Computed values

Task: estimate the PET-OMat result for Co2FeN3 in Imm2 (temperature: 1000).
Answer: difference between the highest and lowest coefficients of linear thermal expansion along the lattice axes over 300–1000 K, from molecular dynamics with a universal machine-learning interatomic potential 8.6 ppm/°C